First-principles data

The (010) surface of Bi2Sb2SeTe5 (space group Cm) (6.4 Å film) was studied in PBEsol, where its surface energy equals 0.43 J/m2.